Calculated properties

PtRu2W (P4/mmm, tetragonal) by MS2 -> DOS within ~0.2 eV of E_F 0.428 states/eV per atom, Fermi velocity averaged over the Fermi surface 5.642 10⁵ m/s
AlNiO3 (R-3, rhombohedral) by DFT-PBEsol -> DOS within ~0.2 eV of E_F 0.481 states/eV per atom, spin polarization near E_F 99.99 %, elastic modulus C11 346.6 GPa, elastic modulus C12 217.4 GPa, elastic modulus C13 152.3 GPa, elastic modulus C33 364.4 GPa
Co2MnPd (P4mm, tetragonal), under 3 GPa by r2SCAN+rVV10 -> DOS within ~0.2 eV of E_F 0.619 states/eV per atom, Fermi velocity averaged over the Fermi surface 3.377 10⁵ m/s, spin polarization near E_F -55.72 %, highest spin magnetic moment among all atomic sites 3.775 Bohr magnetons
ScNb3Zr2 (P-62m), on the lattice of ScHf3Zr2 by DFT-r2SCAN -> DOS within ~0.2 eV of E_F 1.239 states/eV per atom
N3NbRuTa (Amm2, orthorhombic) by vdW-DF3-opt1 -> DOS within ~0.2 eV of E_F 0.356 states/eV per atom
AuCa2In3 (Cm, monoclinic) by DFT-PBEsol -> DOS within ~0.2 eV of E_F 0.375 states/eV per atom, Voigt–Reuss–Hill shear modulus 26.54 GPa, aggregate Young's modulus Y (VRH) 68.25 GPa, polarization-averaged intraband plasma energy 3.948 eV, direction-averaged ρλ 22.05 10⁻¹⁶ Ω m², Hill-averaged Poisson ratio 0.286
NTi6 (P-31m, trigonal), +1.5% biaxial strain in (0001), no Poisson relaxation by DFT-r2SCAN -> DOS within ~0.2 eV of E_F 0.759 states/eV per atom, E_strain 7.157 meV/atom, average in-plane stress (tensile positive) 4.717 GPa
MoZr5 (C2/m, monoclinic) by DFT (LDA) -> DOS within ~0.2 eV of E_F 1.351 states/eV per atom
CaCu2Ni (R3m, rhombohedral) by DFT-PBEsol -> DOS within ~0.2 eV of E_F 0.449 states/eV per atom, Fermi velocity averaged over the Fermi surface 5.579 10⁵ m/s
Al5PdY3 (P-62m, hexagonal) by HISS+SOC -> DOS within ~0.2 eV of E_F 0.231 states/eV per atom
AlO4Sr2 (I4/mmm, tetragonal) by DFT (LDA) (remark: doubtful: the average over energy may be far from the value at the Fermi level itself, and can even change the other way) -> DOS within ~0.2 eV of E_F 1.032 states/eV per atom
Zr3Mo2 (R-3m) by DFT-r2SCAN -> DOS within ~0.2 eV of E_F 0.936 states/eV per atom, polarization-averaged intraband plasma energy 3.972 eV, Drude ħω_p (c-axis component) 4.615 eV, direction-averaged ρλ 11.82 10⁻¹⁶ Ω m², in-plane ρλ product 13.89 10⁻¹⁶ Ω m², bulk resistivity × MFP, c direction 9.112 10⁻¹⁶ Ω m²
As2BaCuNb (I-4m2, tetragonal) by r2SCAN-L -> DOS within ~0.2 eV of E_F 0.712 states/eV per atom
AgCuScY (F-43m, cubic) by DFT-PBEsol -> DOS within ~0.2 eV of E_F 0.678 states/eV per atom, Fermi velocity averaged over the Fermi surface 4.436 10⁵ m/s, polarization-averaged intraband plasma energy 4.658 eV, direction-averaged ρλ 11.79 10⁻¹⁶ Ω m²
AuInSc2 (P4/mmm, tetragonal) by DFT-PBEsol -> DOS within ~0.2 eV of E_F 0.803 states/eV per atom, Voigt–Reuss–Hill shear modulus 38.53 GPa, aggregate Young's modulus Y (VRH) 101.4 GPa, elastic modulus C11 136.9 GPa, elastic modulus C12 60.55 GPa, elastic modulus C13 81.65 GPa
CoScZn (Imma, orthorhombic) by WC -> DOS within ~0.2 eV of E_F 0.693 states/eV per atom